PET-MAD-S 1.6 (machine-learned potential) gives Nb3Ta3B8 [P-1] an average volume per atom of 10 Å³/atom.
vdW-DF-cx predicts that Pd5PtGeSi2(010) [Amm2] (d_slab = 22.3 Å) has a D(E) averaged from about 0.2 eV below to about 0.2 eV above EF of 0.221 states/eV per atom.
r²SCAN predicts that a Mg atom occupying a Bi lattice site (MgBi) (site 1 of 2) in Bi2Sr2O5 [P21/m] (1 in every 8 substituted) has a length of lattice vector a of 7.348 angstrom, a lattice constant b of 6.162 angstrom, a c of 7.662 angstrom, an average distance from the dopant site to its 3 nearest neighbors of 1.887 angstrom and a volume change per atom of -1.449 %.
LDA+U+SOC gives Cd2Gd [P6/mmm] a D(E) averaged from about 0.2 eV below to about 0.2 eV above EF of 0.709 states/eV per atom, a largest on-site spin moment of 7.002 μ_B and a maximum magnitude of the site-projected orbital moment of 0.004 μ_B.
GGA-PBEsol gives a Mn atom occupying a Ti lattice site (MnTi) (next to 9 Pd and 5 Ti) in Pd5Ti3 [P4/mmm] (1 in every 12 substituted) an energy of substitution of 1.1 eV.
BEEF-vdW predicts that a C atom occupying a P lattice site (CP) (site 1 of 2) in Y5P4Sb [R-3m] (1 in every 12 substituted) (remark: doubtful: it includes the strain energy of another functional's geometry) has an energy of substitution of 3.2 eV.
r2SCAN+rVV10 predicts that neutral Fe on the Co site (FeCo) (site 2 of 2) in Co3Fe5 [P4/mmm] (32-site supercell) has a D(E) averaged from about 0.4 eV below to about 0.4 eV above EF of 0.352 states/eV per atom, a spin polarization ratio near the Fermi energy of -24.30 %, a net magnetic moment of the simulation cell (spin only) of 77.42 μ_B and a largest on-site spin moment of 2.964 μ_B.
r²SCAN predicts that a Si atom occupying a Ga lattice site (SiGa) in Al5Ga2P7 [Imm2] (1 in every 4 substituted) has a calculated width of the largest electronic gap close to EF of 1.567 eV and a calculated HOMO-LUMO energy gap ΔEHL of 0.000 eV.
HISS gives double perovskite RuNiLa2O6(010) (d_slab = 8.5 Å) (remark: doubtful: it includes the strain energy of another functional's geometry) a γ_surf of 1.4 J/m².
rMS-RPBEl predicts that a neutral P vacancy (5-fold site) in PaP2 [P4/nmm] (24-atom cell, P-rich) (remark: doubtful: it includes the strain energy of another functional's geometry) has a defect formation energy of 3.1 eV.
HISS predicts that a slab cut parallel to the (001) plane of Rh2CoTe4 (thickness: approx. 12 Å, indexing: ordered cell, substitution: Se for outermost Te) has a calculated band gap Eg of 0.0 eV.
optB88-vdW gives tetragonal HfO2(100) (d_slab = 7.1 Å) (remark: doubtful: it includes the strain energy of another functional's geometry) a γ_surf of 1.5 J/m².
optB86b-vdW predicts that the (110) surface of MnAl [Pm-3m] (10.3 Å film) has a D(E) averaged from about 0.2 eV below to about 0.2 eV above EF of 0.931 states/eV per atom, a spin polarization ratio near the Fermi energy of -39.08 % and a largest on-site spin moment of 3.313 μ_B.
optB88-vdW gives MoAs2(110) [Cmc21] (d_slab = 9.3 Å) a D(E) averaged from about 0.2 eV below to about 0.2 eV above EF of 0.665 states/eV per atom.
HSE gives a Cu atom occupying an Al lattice site (CuAl) in sodalite-type Al6Ca4O13 (1 in every 12 substituted) an energy of substitution of 8.1 eV.
revTPSS gives a sheet of BSe [Fmm2] (1 layer) a calculated band gap Eg of 2.7 eV.